Computed values

At the DFT-r2SCAN level, monoclinic Y2H2O2SeS (space group Pm, monoclinic) shows a ⟨dNN⟩ (Y site, 3-fold coordination) of 2.357 Å.